DFT results

crystal & symmetry & theory & result & lab value \\
\hline
AgF$_{2}$ & Cmce, #64 & r2SCAN+rVV10 & ρ 5.95 g cm⁻³; energy of cohesion 2.99 eV per atom & AgF2 (Pbca): density = 5.942 g/cm³ (293 K) \\
KNa(NO3)2 & Cc & r2SCANh & magnetic moment 0.0 μ_B/atom & - \\